| Formula | System | Functional | Remark | Result |
|---|---|---|---|---|
| gas-phase reaction MoMeF5 → MoF5 + Me | - | a collision-limit estimate on PBE0-D3(BJ) | not checked against measurements | log10 of an upper bound on the high-pressure rate constant in s⁻¹ at 200 °C 7.5; log10 of an upper bound on the high-pressure rate constant in s⁻¹ at 300 °C 9.5; log10 of an upper bound on the high-pressure rate constant in s⁻¹ at 400 °C 10.9 |
| gas-phase reaction PMe2(vinyl) → PMe2 + vinyl | - | a collision-limit estimate on r2SCAN-D4//PBE0-D3(BJ) | not checked against measurements | log10 of an upper bound on the high-pressure rate constant in s⁻¹ at 200 °C -16.1; log10 of an upper bound on the high-pressure rate constant in s⁻¹ at 300 °C -10.0; log10 of an upper bound on the high-pressure rate constant in s⁻¹ at 400 °C -5.7 |
| the gas-phase reaction In(NEtMe) → In + NEtMe | - | a collision-limit estimate on ωB97M(2)//PBE0-D3(BJ) | not checked against measurements; spin-orbit coupling is treated only roughly | log10 of an upper bound on the high-pressure rate constant in s⁻¹ at 200 °C -10.8; log10 of an upper bound on the high-pressure rate constant in s⁻¹ at 300 °C -6.1; log10 of an upper bound on the high-pressure rate constant in s⁻¹ at 400 °C -2.8 |
| the gas-phase reaction Mo(OMe)4 → Mo(OMe)3 + OMe | - | a collision-limit estimate on r2SCAN-D4//PBE0-D3(BJ) | not checked against measurements; a ground state's spin is unsure | log10 of an upper bound on the high-pressure rate constant in s⁻¹ at 200 °C -13.6; log10 of an upper bound on the high-pressure rate constant in s⁻¹ at 300 °C -7.8; log10 of an upper bound on the high-pressure rate constant in s⁻¹ at 400 °C -3.7 |
| the gas-phase reaction PdMe2(tmeda) → PdMe2 + tmeda | tmeda: tetramethylethylenediamine | a collision-limit estimate on r2SCAN-D4//PBE0-D3(BJ) | not checked against measurements | log10 of an upper bound on the high-pressure rate constant in s⁻¹ at 200 °C 1.1; log10 of an upper bound on the high-pressure rate constant in s⁻¹ at 300 °C 4.3; log10 of an upper bound on the high-pressure rate constant in s⁻¹ at 400 °C 6.6 |
| the gas-phase reaction Ni(CO)3(PMe3) → Ni(CO)2(PMe3) + CO | - | a collision-limit estimate on ωB97M(2)//PBE0-D3(BJ) | not checked against measurements | log10 of an upper bound on the high-pressure rate constant in s⁻¹ at 200 °C 0.4; log10 of an upper bound on the high-pressure rate constant in s⁻¹ at 300 °C 3.6; log10 of an upper bound on the high-pressure rate constant in s⁻¹ at 400 °C 5.8 |
| the gas-phase reaction Cd(NMe2)2 → Cd(NMe2) + NMe2 | - | a collision-limit estimate on ωB97M(2)//PBE0-D3(BJ) | not checked against measurements | log10 of an upper bound on the high-pressure rate constant in s⁻¹ at 200 °C -4.8; log10 of an upper bound on the high-pressure rate constant in s⁻¹ at 300 °C -0.5; log10 of an upper bound on the high-pressure rate constant in s⁻¹ at 400 °C 2.5 |
| gas-phase reaction BMe2(iPr) → BMe2 + iPr | - | a collision-limit estimate on r2SCAN-D4//PBE0-D3(BJ) | not checked against measurements | log10 of an upper bound on the high-pressure rate constant in s⁻¹ at 200 °C -19.9; log10 of an upper bound on the high-pressure rate constant in s⁻¹ at 300 °C -12.9; log10 of an upper bound on the high-pressure rate constant in s⁻¹ at 400 °C -8.0 |
| gas-phase reaction Ir(guan)3 → Ir(guan)2 + guan | guan: N,N'-diisopropyl-2-dimethylamidoguanidinato | a collision-limit estimate on PBE0-D3(BJ) | not checked against measurements | log10 of an upper bound on the high-pressure rate constant in s⁻¹ at 200 °C -6.1; log10 of an upper bound on the high-pressure rate constant in s⁻¹ at 300 °C -0.9; log10 of an upper bound on the high-pressure rate constant in s⁻¹ at 400 °C 2.7 |
| gas-phase reaction Ir(EtCp)(CO)2 → Ir(CO)2 + EtCp | - | a collision-limit estimate on ωB97M(2)//PBE0-D3(BJ) | not checked against measurements; far from the other functionals; spin-orbit coupling is treated only roughly | log10 of an upper bound on the high-pressure rate constant in s⁻¹ at 200 °C -27.9; log10 of an upper bound on the high-pressure rate constant in s⁻¹ at 300 °C -19.6; log10 of an upper bound on the high-pressure rate constant in s⁻¹ at 400 °C -13.8 |
| gas-phase reaction Zr(OMe)3(OtBu) → Zr(OMe)3 + OtBu | - | a collision-limit estimate on ωB97M(2)//PBE0-D3(BJ) | not checked against measurements | log10 of an upper bound on the high-pressure rate constant in s⁻¹ at 200 °C -33.2; log10 of an upper bound on the high-pressure rate constant in s⁻¹ at 300 °C -23.8; log10 of an upper bound on the high-pressure rate constant in s⁻¹ at 400 °C -17.2 |
| gas-phase reaction AlBr3(thf) → AlBr3 + THF | thf: tetrahydrofuran | a collision-limit estimate on r2SCAN-D4//PBE0-D3(BJ) | not checked against measurements | log10 of an upper bound on the high-pressure rate constant in s⁻¹ at 200 °C 2.5; log10 of an upper bound on the high-pressure rate constant in s⁻¹ at 300 °C 5.3; log10 of an upper bound on the high-pressure rate constant in s⁻¹ at 400 °C 7.2 |
| gas-phase reaction LuH3 → LuH2 + H | - | a collision-limit estimate on r2SCAN-D4//PBE0-D3(BJ) | not checked against measurements | log10 of an upper bound on the high-pressure rate constant in s⁻¹ at 200 °C -16.0; log10 of an upper bound on the high-pressure rate constant in s⁻¹ at 300 °C -10.4; log10 of an upper bound on the high-pressure rate constant in s⁻¹ at 400 °C -6.4 |
| gas-phase reaction [AlEtCl2]2 → 2 AlEtCl2 | - | a collision-limit estimate on ωB97M(2)//PBE0-D3(BJ) | not checked against measurements | log10 of an upper bound on the high-pressure rate constant in s⁻¹ at 200 °C 5.8; log10 of an upper bound on the high-pressure rate constant in s⁻¹ at 300 °C 8.3; log10 of an upper bound on the high-pressure rate constant in s⁻¹ at 400 °C 10.0 |
| gas-phase reaction [V(SH)4]2 → 2 V(SH)4 | - | a collision-limit estimate on CCSD(T)//PBE0-D3(BJ) | not checked against measurements; a ground state's spin is unsure; a large T1 diagnostic | log10 of an upper bound on the high-pressure rate constant in s⁻¹ at 200 °C 9.6; log10 of an upper bound on the high-pressure rate constant in s⁻¹ at 300 °C 11.5; log10 of an upper bound on the high-pressure rate constant in s⁻¹ at 400 °C 12.8 |
| gas-phase reaction [Y(OEt)3]2 → 2 Y(OEt)3 | - | a collision-limit estimate on r2SCAN-D4//PBE0-D3(BJ) | not checked against measurements | log10 of an upper bound on the high-pressure rate constant in s⁻¹ at 200 °C -6.2; log10 of an upper bound on the high-pressure rate constant in s⁻¹ at 300 °C -1.0; log10 of an upper bound on the high-pressure rate constant in s⁻¹ at 400 °C 2.6 |
| the gas-phase reaction Fe(hfac)3 → Fe(hfac)2 + hfac | hfac: hexafluoroacetylacetonato | a collision-limit estimate on r2SCAN-D4//PBE0-D3(BJ) | not checked against measurements; a ground state's spin is unsure | log10 of an upper bound on the high-pressure rate constant in s⁻¹ at 200 °C -6.4; log10 of an upper bound on the high-pressure rate constant in s⁻¹ at 300 °C -1.6; log10 of an upper bound on the high-pressure rate constant in s⁻¹ at 400 °C 1.8 |
| gas-phase reaction [Mg(tBu)2]2 → 2 Mg(tBu)2 | - | a collision-limit estimate on ωB97M(2)//PBE0-D3(BJ) | not checked against measurements | log10 of an upper bound on the high-pressure rate constant in s⁻¹ at 200 °C 8.4; log10 of an upper bound on the high-pressure rate constant in s⁻¹ at 300 °C 10.4; log10 of an upper bound on the high-pressure rate constant in s⁻¹ at 400 °C 11.8 |
| gas-phase reaction HfCl4(NCMe) → HfCl4 + MeCN | NCMe: acetonitrile | a collision-limit estimate on r2SCAN-D4//PBE0-D3(BJ) | not checked against measurements | log10 of an upper bound on the high-pressure rate constant in s⁻¹ at 200 °C 9.7; log10 of an upper bound on the high-pressure rate constant in s⁻¹ at 300 °C 11.0; log10 of an upper bound on the high-pressure rate constant in s⁻¹ at 400 °C 11.9 |
| gas-phase reaction SiMe2(NH2)2 → SiMe2(NH2) + NH2 | - | a collision-limit estimate on PBE0-D3(BJ) | not checked against measurements | log10 of an upper bound on the high-pressure rate constant in s⁻¹ at 200 °C -29.6; log10 of an upper bound on the high-pressure rate constant in s⁻¹ at 300 °C -21.3; log10 of an upper bound on the high-pressure rate constant in s⁻¹ at 400 °C -15.4 |
| gas-phase reaction TiCl4(NH3) → TiCl4 + NH3 | - | a collision-limit estimate on PBE0-D3(BJ) | not checked against measurements | log10 of an upper bound on the high-pressure rate constant in s⁻¹ at 200 °C 9.9; log10 of an upper bound on the high-pressure rate constant in s⁻¹ at 300 °C 11.2; log10 of an upper bound on the high-pressure rate constant in s⁻¹ at 400 °C 12.0 |
| the gas-phase reaction GaF3(SMe2) → GaF3 + Me2S | - | a collision-limit estimate on r2SCAN-D4//PBE0-D3(BJ) | not checked against measurements | log10 of an upper bound on the high-pressure rate constant in s⁻¹ at 200 °C 2.6; log10 of an upper bound on the high-pressure rate constant in s⁻¹ at 300 °C 5.2; log10 of an upper bound on the high-pressure rate constant in s⁻¹ at 400 °C 7.0 |
| the gas-phase reaction BiCl2(OiPr) → BiCl2 + OiPr | - | a collision-limit estimate on PBE0-D3(BJ) | not checked against measurements | log10 of an upper bound on the high-pressure rate constant in s⁻¹ at 200 °C -7.9; log10 of an upper bound on the high-pressure rate constant in s⁻¹ at 300 °C -3.1; log10 of an upper bound on the high-pressure rate constant in s⁻¹ at 400 °C 0.3 |
| gas-phase reaction Pt(C2H4)(CO)3 → Pt(CO)3 + C2H4 | - | a collision-limit estimate on ωB97M-V//PBE0-D3(BJ) | not checked against measurements; at the collision or kT/h limit | log10 of an upper bound on the high-pressure rate constant in s⁻¹ at 200 °C 13.0 |
| gas-phase reaction TeH(OMe) → TeH + OMe | - | a collision-limit estimate on ωB97M-V//PBE0-D3(BJ) | not checked against measurements; spin-orbit coupling is treated only roughly | log10 of an upper bound on the high-pressure rate constant in s⁻¹ at 200 °C -4.1; log10 of an upper bound on the high-pressure rate constant in s⁻¹ at 300 °C -0.4; log10 of an upper bound on the high-pressure rate constant in s⁻¹ at 400 °C 2.1 |
| gas-phase reaction BH3 → BH2 + H | - | a collision-limit estimate on CCSD(T)//PBE0-D3(BJ) | not checked against measurements | log10 of an upper bound on the high-pressure rate constant in s⁻¹ at 200 °C -31.5; log10 of an upper bound on the high-pressure rate constant in s⁻¹ at 300 °C -23.0; log10 of an upper bound on the high-pressure rate constant in s⁻¹ at 400 °C -17.0 |
| gas-phase reaction AlMeCl2(NCMe) → AlMeCl2 + MeCN | NCMe: acetonitrile | a collision-limit estimate on PBE0-D3(BJ) | not checked against measurements | log10 of an upper bound on the high-pressure rate constant in s⁻¹ at 200 °C 6.0; log10 of an upper bound on the high-pressure rate constant in s⁻¹ at 300 °C 7.9; log10 of an upper bound on the high-pressure rate constant in s⁻¹ at 400 °C 9.2 |
| gas-phase reaction [Pb(NEt2)2]2 → 2 Pb(NEt2)2 | - | a collision-limit estimate on r2SCAN-D4//PBE0-D3(BJ) | not checked against measurements | log10 of an upper bound on the high-pressure rate constant in s⁻¹ at 200 °C 6.4; log10 of an upper bound on the high-pressure rate constant in s⁻¹ at 300 °C 8.9; log10 of an upper bound on the high-pressure rate constant in s⁻¹ at 400 °C 10.7 |
| gas-phase reaction NiCl2(NMe3) → NiCl2 + NMe3 | - | a collision-limit estimate on ωB97M(2)//PBE0-D3(BJ) | not checked against measurements | log10 of an upper bound on the high-pressure rate constant in s⁻¹ at 200 °C 1.6; log10 of an upper bound on the high-pressure rate constant in s⁻¹ at 300 °C 4.3; log10 of an upper bound on the high-pressure rate constant in s⁻¹ at 400 °C 6.2 |
| gas-phase reaction GeMe3(StBu) → GeMe3 + StBu | - | a collision-limit estimate on PBE0-D3(BJ) | not checked against measurements | log10 of an upper bound on the high-pressure rate constant in s⁻¹ at 200 °C -16.2; log10 of an upper bound on the high-pressure rate constant in s⁻¹ at 300 °C -10.0; log10 of an upper bound on the high-pressure rate constant in s⁻¹ at 400 °C -5.6 |
| gas-phase reaction GeCl3(NHiPr) → GeCl3 + NHiPr | - | a collision-limit estimate on CCSD(T)//PBE0-D3(BJ) | not checked against measurements | log10 of an upper bound on the high-pressure rate constant in s⁻¹ at 200 °C -17.8; log10 of an upper bound on the high-pressure rate constant in s⁻¹ at 300 °C -11.2; log10 of an upper bound on the high-pressure rate constant in s⁻¹ at 400 °C -6.5 |
| gas-phase reaction Ga(CF3)3 → Ga(CF3)2 + CF3 | - | a collision-limit estimate on r2SCAN-D4//PBE0-D3(BJ) | not checked against measurements | log10 of an upper bound on the high-pressure rate constant in s⁻¹ at 200 °C -9.0; log10 of an upper bound on the high-pressure rate constant in s⁻¹ at 300 °C -3.9; log10 of an upper bound on the high-pressure rate constant in s⁻¹ at 400 °C -0.4 |